First-principles data

formula  system  functional  remark  result
a-In–Ga–Zn–O with cation ratio In:Ga:Zn = 1:3:6  O atom (bonded to 1 Ga and 2 Zn; to 1 Ga and 3 Zn without the defect; 2.97 Å from the defect) at interstitial H (charge +1; as a hydroxyl; nearest metals Zn at 2.5 Å, Zn at 2.7 Å, In at 2.7 Å, Zn at 2.7 Å and Ga at 2.8 Å)  r2SCAN  such values missed their lab check; a learned potential made the glass; includes a lasting rearrangement of the glass  ¹⁷O quadrupole coupling constant (C_Q) 3.82 MHz; electric field gradient asymmetry parameter 0.81
clean MgO(100)  C atom (bonded to H, N and 2 C; one of 2 alike) of intact adsorbed SiH3(NiPr2), at a coverage of 0.71/nm²  r2SCAN on r2SCAN+rVV10 geometries  -  atoms-in-molecules (AIM) charge on C in the ground state 0.38 e; atoms-in-molecules (AIM) charge on C with the core vacancy present and its charge counted -0.72 e; extra electrons in the adsorbate's Bader volumes with the core hole relative to the ground state (overestimate of charge transfer) 0.11; initial-state C 1s CLS range over like atoms (max − min) 0.17 eV
clean TiN(100)  F atom (in C4F6; bonded to C; F-C 1.35 Å; one of 2 alike) of reacted octafluorocyclobutane (split into C4F6 (on Ti) and 2 × F (on Ti)), at a coverage of 0.86/nm²  PBEsol ΔSCF on r2SCAN+rVV10 geometries  not checked against measurements; other products may be lower; a charge-transfer final state, so the main line may lie higher  F 1s binding energy plus the adsorbate-free surface's work function minus the 1s binding energy of F bonded to C in gaseous C4F8 -3.18 eV
Ti(C2H5)Br3* + H* → TiBr3* + C2H6* on Al-terminated Al3Ti(110)  -  rev-vdW-DF2  this method missed its lab check  activation energy relative to the separately adsorbed reactants 0.84 eV